DFT results

r2SCAN+rVV10 gives Sb3Se4 [C2/m, #12] an average QTAIM charge of Sb of 0.85 e and an average QTAIM charge of Se of -0.64 e.
r2SCAN meta-GGA gives calcium palladium arsenide (Ca3Pd4As4) [Pmmm, #47] an unscreened Drude plasma frequency ħω_p of 3.20 eV, a minimum unscreened ħω_p over polarizations of 2.67 eV, a lowest plasmon energy ħω_pl of 14.35 eV, a solar absorptance αs (opaque) of 53 %, a visible light transmittance of a 10 nm film of 41 % and a spectral width of the hyperbolic regime of 0.00 eV.
r2SCAN meta-GGA predicts that intermetallic Sr2CaZn9 [R-3m, #166] has a 3d-projected electron count per Zn site in the occupied bands of 10 and a centroid of the occupied Zn 3d PDOS (EF = 0) of -7.41 eV.
r2SCAN meta-GGA gives intermetallic MoCoPt6 [C2/m, #12] a bulk modulus K of 261 GPa.
r2SCAN meta-GGA predicts that calcium scandium neptunium nitride (Ca3Sc2NpN6) [C2/m, #12] has an electron effective mass mn* (density of states) of 3.0 m₀, an electron effective density of states (Nc) at 300 K of 1.3e+20 per cm³, a spacing of the two lowest conduction bands in the spin channel of the CBM of 0.08 eV, a separation between the spin-up and spin-down conduction band minima of 0.04 eV, a hole DOS effective mass of 22 m₀ and an effective density of states in the valence band at 300 K of 2.6e+21 per cm³.
r2SCAN + SOC gives rubidium sodium titanium fluoride (Rb2NaTiF6) [Immm, #71] a net spin magnetization of 0.08 T.
r2SCAN meta-GGA gives titanium chromium aluminum carbide (Ti4Cr2Al3C3) [C2/c, #15] a 3d-projected electron count per Ti site in the occupied bands of 2.9, a centroid of the occupied Ti 3d PDOS (EF = 0) of -2.51 eV, a 3d-projected electron count per Cr site in the occupied bands of 5.1, a centroid of the occupied Cr 3d PDOS (EF = 0) of -2.43 eV, a 3p-projected electron count per Al site in the occupied bands of 2.3 and a centroid of the occupied Al 3p PDOS (EF = 0) of -3.07 eV.
r2SCAN meta-GGA gives calcium nickel antimonide (CaNi6Sb4) [P-6m2, #187] a DOS at the Fermi level of 0.46 per eV per atom.
r2SCAN+U predicts that Pu6VO12 [P-1] has an average QTAIM charge of Pu of 2.29 e, an average QTAIM charge of V of 1.96 e and an average QTAIM charge of O of -1.31 e.
r2SCAN+rVV10 predicts that PaNaSe2S [Cmcm, #63] has a calculated band gap Eg of 1.5 eV.
r2SCAN meta-GGA predicts that Sr2PtSi2 [C2/m] has an average QTAIM atomic volume of Sr of 20.2 Å^3, an average QTAIM atomic volume of Pt of 29.4 Å^3 and an average QTAIM atomic volume of Si of 26.1 Å^3.
r2SCAN meta-GGA gives potassium thallium protactinium fluoride (KTl2PaF8) [I-4m2, #119] a non-SOC r2SCAN band gap of 3.52 eV.
r2SCAN meta-GGA predicts that intermetallic Co4NiGa5 [P4/mmm, #123] has a formation energy per atom of -0.2 eV/atom.
r2SCAN meta-GGA predicts that intermetallic LaIr4Ga [P6/mmm, #191] has a R(450 nm) of 59 %, a R(550 nm) of 52 %, a R(633 nm) of 60 % and a R(650 nm) of 60 %.
r2SCAN meta-GGA predicts that Sc8P3Se4 [C2/m, #12] has a 3d-projected electron count per Sc site in the occupied bands of 1.9, a centroid of the occupied Sc 3d PDOS (EF = 0) of -2.94 eV, a 3p-projected electron count per P site in the occupied bands of 4.1, a centroid of the occupied P 3p PDOS (EF = 0) of -3.44 eV, a 4p-projected electron count per Se site in the occupied bands of 4.7 and a centroid of the occupied Se 4p PDOS (EF = 0) of -5.06 eV.
r2SCAN meta-GGA predicts that intermetallic NdCoIn5 [P4/mmm, #123] has a zz component of the Co electric-field-gradient tensor in its principal axis system of -0.07 ×10²¹ V/m², an EFG asymmetry parameter η at the Co site of 0.00, a magnitude of e²qQ/h at the Co site of 0.702 MHz and a position of the highest-frequency peak in the cobalt NQR spectrum of 0.151 MHz.